DFT results

compound, system, theory, remark, SBH for electrons at the metal/oxide contact [eV]
stack of orthorhombic Hf0.5Zr0.5O2 between W(001) electrodes with 6.0 more O per nm², at interface 2, HSE06 hybrid DFT, one small model of the interface; this method failed its lab check, 2.10
"MIM capacitor stack with an amorphous SiO2 dielectric, Mo(110) electrodes and 1.8 added O atoms per nm²", at interface 2, HSE06 hybrid DFT, one small model of the interface; this method failed its lab check, 2.90
stack of monoclinic HfO2(010) between W(110) electrodes, at interface 2, r2SCAN meta-GGA, one small model of the interface; the same calculation in HSE06 failed its lab check, 1.45
MIM capacitor stack with an amorphous Al2O3 dielectric and TiN(001) electrodes, at interface 1, LAK, one small model of the interface; the same calculation in HSE06 failed its lab check, 0.28
symmetric Pt(111)/a-Al2O3/Pt(111) capacitor structure, at interface 2, LAK, one small model of the interface; run without spin; the same calculation in HSE06 failed its lab check, 2.13
a stack of monoclinic HfO2(010) between TiN(001) electrodes with 7.5 more O per nm², interface 1, DFT (PBEsol), one small model of the interface; the same calculation in HSE06 failed its lab check, 1.67
MIM capacitor stack with an amorphous Ta2O5 dielectric and TiN(001) electrodes, at interface 2, HSE06 hybrid DFT, one small model of the interface; this method failed its lab check, 0.82